4H-silicon carbide (P63mc, no. 186), H–Mg defect pair (H_i–Mg_Si), 4H polytype, charge 0, spin 1/2, on the quasi-cubic site of Si, about C1 symmetry, nucleus: Si with 4 C at 1.85 to 1.89 Å, 1.85 Å from the atom with the most spin, the lower in isotropic coupling's size of 2 such by hybrid DFT (HSE06) -> Voronoi atomic spin population ρ 0.000 electrons, integrated s spin density inside the atomic PAW sphere -0.003 electrons, integrated p spin density inside the atomic PAW sphere -0.007 electrons, integrated d spin density inside the atomic PAW sphere 0.008 electrons